{"formula": "SnGeSb2Te5", "sg": "Cm", "case": "(010) surface, 12.2 Å film", "xc": "GGA-PBEsol", "⟨dNN⟩ [Å]": 2.840, "z_max − z_min of the slab's atomic positions [Å]": 10.00, "shortest nearest-neighbor distance [Å]": 2.727}
{"formula": "Mo₃CrN₄(101̄0) slab", "sg": "P3̄m1", "case": "12.2-Å-thick slab", "xc": "r²SCAN", "remark": "doubtful", "DOS within ~0.2 eV of EF [states/eV per atom]": 0.552}
{"formula": "TiSi", "case": "(001) film, t ≈ 10 Å, outermost Si atoms replaced with C", "xc": "GGA-PBE", "electron work function [eV]": 3.16}
{"formula": "CdHgTe2", "sg": "R3m", "case": "neutral Hg vacancy (site 2 of 2), 32-atom cell, from the pure elements", "xc": "PBE+D3", "remark": "doubtful: it includes the strain energy of another functional's geometry", "energy of formation [eV]": 1.27}
{"formula": "WMoB2", "sg": "I-4m2", "xc": "GGA-PBEsol", "a [Å]": 3.113, "lattice parameter c [Å]": 16.89, "theoretical density [g cm⁻³]": 12.23, "⟨dNN⟩ [Å]": 2.091, "shortest nearest-neighbor distance [Å]": 1.874}
{"formula": "MnVO₄", "sg": "Cmmm", "xc": "GGA-PBE", "DOS within ~0.4 eV of EF [states/eV per atom]": 0.397, "near-EF spin polarization [%]": 2.70, "largest single-site spin moment (m_max) [μ_B]": 2.644}
{"formula": "CoNi2Si6", "sg": "Immm", "case": "(001) surface, 11.4 Å film", "xc": "GGA-PBEsol", "electron work function [eV]": 4.91}
{"formula": "ordered YSc₁.₅In₀.₅AlN₄", "sg": "Pm", "xc": "GGA-PBEsol", "electron effective mass [mₑ]": 0.33}